We ran mBEEF on the (110) face of W<sub>3</sub>V in No. 225 (6.6 Å thick layer) and found that its vacuum work function is 4.88 eV.

We ran BLYP on the V<sub>Ni</sub><sup>×</sup> defect in NiHf<sub>2</sub>Si<sub>2</sub> in No. 127 (calculated in a cell of 30 atoms) and found that its density of states within about 0.4 eV of the Fermi energy is 0.419 states/eV per atom.

When the Te<sub>S</sub> defect in HgAgSBr in No. 51 (1 out of 8) is calculated with optB88-vdW (remark: doubtful: it includes the strain energy of another functional's geometry), the ΔE<sub>sub</sub> is 0.34 eV.

We ran HSE on SmNaSe<sub>2</sub> in No. 166 and found that its net spin moment is 1.25 μ_B/atom.

We ran GGA-PBEsol on the (100) face of Cu<sub>5</sub>Ge in No. 12 (3.8 Å thick layer) and found that its density of states within about 0.2 eV of the Fermi energy is 0.379 states/eV per atom.

We ran HSE on the (100) surface of Pb4SnSSe4 in I4/m (9.5 Å film) and found that its mean nearest-neighbour distance is 2.805 angstrom, its z<sub>max</sub> − z<sub>min</sub> of the slab's atomic positions is 8.509 angstrom and its smallest interatomic separation is 2.761 angstrom.

When the Ca<sub>Nb</sub> defect in Nb<sub>3</sub>Te<sub>4</sub> in No. 176 (1 out of 12) is calculated with HSE, the ΔE<sub>sub</sub> is -0.52 eV.

We ran GGA-PBEsol on Pb substituting for Tl in TlGeI3 in Pnma (1 in 8) and found that its ΔE<sub>sub</sub> is 1.29 eV.

We ran LDA+SOC on S substituting for P in CaCd2P2 in P-3m1 (25% S) and found that its computed HOMO-LUMO energy gap ΔE<sub>HL</sub> is 0.000 eV.

When a (100) film of Co3PtPd2 (about 11 Å thick (on the ordered crystal's own axes), with Ni for the outermost Pd) is calculated with PBEsol+DMFT, the computed band gap is 0.00 eV.

When the Ge<sub>Nb</sub> defect in NbScO<sub>4</sub> in No. 30 (1 out of 8) is calculated with vdW-DF-cx, the total spin magnetic moment of the cell is 0.999 Bohr magnetons and the maximum site-projected spin moment is 0.193 Bohr magnetons.

We ran HISS on the S<sub>O</sub> defect (next to 2 Zr) in pyrochlore Zr<sub>2</sub>Gd<sub>2</sub>O<sub>7</sub> (1 out of 28) and found that its computed widest band gap in the vicinity of the Fermi level is 4.988 eV, its computed HOMO-LUMO energy gap ΔE<sub>HL</sub> is 4.988 eV, its total spin magnetic moment of the cell is 56 Bohr magnetons and its maximum site-projected spin moment is 6.941 Bohr magnetons.

When the (100) face of HfSc<sub>2</sub>Ge<sub>2</sub> in No. 127 (7.1 Å thick layer) is calculated with HSEsol (remark: doubtful: it includes the strain energy of another functional's geometry), the surface energy per unit area is 2.08 J/m^2.

When the V<sub>Al</sub><sup>×</sup> defect (site 1 of 7) in Al<sub>7</sub>P<sub>3</sub>As<sub>4</sub> in No. 160 (calculated in a cell of 56 atoms) is calculated with r2SCAN+rVV10 (remark: doubtful: the moment doesn't fit the electron count, so bands are partly filled on this k-mesh), the total spin magnetic moment of the cell is 1.222 Bohr magnetons and the maximum site-projected spin moment is 0.386 Bohr magnetons.

When Cu<sub>3</sub>La in No. 194 is calculated with optB86b-vdW (remark: doubtful: it includes the strain energy of another functional's geometry), the ΔE<sub>f</sub> is -0.10 eV/atom.

We ran SOGGA on VP2O7 in P21 and found that its maximum site-projected spin moment is 0.989 Bohr magnetons.

We ran MS-B86bl on the (110) face of Mg<sub>2</sub>SeTe in No. 122 (17.5 Å thick layer) (remark: doubtful: it includes the strain energy of another functional's geometry) and found that its surface energy per unit area is 0.35 J/m^2.

When Te substituting for Cl (2-fold site) in a sheet of PuCl3 (1 in 24) is calculated with GGA-PBEsol (remark: doubtful), the total spin magnetic moment of the cell is 39 Bohr magnetons.

When the (010) face of GaInSc<sub>3</sub>N<sub>5</sub> in No. 44 (9.0 Å thick layer) is calculated with GGA-PBEsol, the VBM depth below vacuum is 4.13 eV.

When V<sub>2</sub>AgCuO<sub>6</sub> in No. 71 is calculated with PET-MAD-S 1.6 (machine-learned potential), the Debye temperature Θ<sub>D</sub> from the average sound velocity is 632.0 K.

When VNiGa in P-6m2 is calculated with r²SCAN, the ΔE<sub>f</sub> is -0.23 eV/atom.

We ran r2SCAN+SOC on the Zn<sub>Ga</sub> defect in GaRhY in No. 62 (1 out of 8) (remark: doubtful: it includes the strain energy of another functional's geometry) and found that its ΔE<sub>sub</sub> is 0.65 eV.

We ran r2SCAN+D3(BJ)-ATM on the Mo<sub>Al</sub><sup>×</sup> defect in AlPtMo<sub>6</sub> in No. 115 (32-atom cell, chemical potentials of the pure elements) and found that its defect formation enthalpy ΔH<sub>f</sub> is 1.38 eV.

When CuNi<sub>2</sub>RuFe<sub>2</sub> in No. 5 is calculated with v2-sregTM, the density of states within about 0.4 eV of the Fermi energy is 1.029 states/eV per atom, the spin polarization near the Fermi level is -4.39 % and the maximum site-projected spin moment is 2.526 Bohr magnetons.